Computed values

DFT-r2SCAN predicts that VCrSi4 [P2] has a ρ of 4.93 g cm⁻³, an energy relative to the most stable decomposition products of 23 meV atom⁻¹, an atomisation energy per atom of 4.81 eV atom⁻¹ and a DOS at the Fermi level of 0.28 per eV per atom.